Calculated properties

Compound  Symmetry  Theory  Remark  K/μ  Speed of sound (longitudinal) [km s⁻¹]  Shear sound velocity [km s⁻¹]  Average sound speed v_avg [km s⁻¹]  T_Debye [K]  Amorphous limit of the lattice thermal conductivity [W/m-K]
Mg4Ir7P6  #229  DFT-r2SCAN  metallic, and in good metals electrons carry most of the heat  2.21  5.33  2.84  3.17  388  1.0
BaAu3Si  P4/nmm  DFT-r2SCAN  metallic, and in good metals electrons carry most of the heat  3.17  3.18  1.50  1.69  177  0.43
RbAlSiO4  Pna21  DFT-r2SCAN  -  1.58  5.32  3.11  3.45  414  1.0
Ba2Ag3Al5  #72  DFT-r2SCAN  metallic, and in good metals electrons carry most of the heat  2.14  4.20  2.25  2.52  261  0.59
Sr3Ag2Ga4  #12  DFT-r2SCAN  metallic, and in good metals electrons carry most of the heat  1.91  3.21  1.78  1.99  201  0.44
Ti(SeO3)2  #14  DFT-r2SCAN  -  1.82  4.58  2.58  2.87  353  0.93
YRh4Ga6  #187  DFT-r2SCAN  metallic, and in good metals electrons carry most of the heat  4.21  4.76  2.02  2.28  269  0.77
Zr3Pd4  #148  DFT-r2SCAN  metallic, and in good metals electrons carry most of the heat  4.93  4.65  1.86  2.10  239  0.68
NaLiAs2S4  P1  DFT-r2SCAN  -  1.79  3.70  2.09  2.33  248  0.56
Y2Cu2O5  #33  DFT-r2SCAN  -  2.45  6.09  3.13  3.51  443  1.2
Sr6AgIn5  #65  DFT-r2SCAN  metallic, and in good metals electrons carry most of the heat  1.83  3.23  1.82  2.02  188  0.37
Hf4TiC5  I4/m  DFT-r2SCAN  metallic, and in good metals electrons carry most of the heat  1.30  6.64  4.09  4.52  586  1.6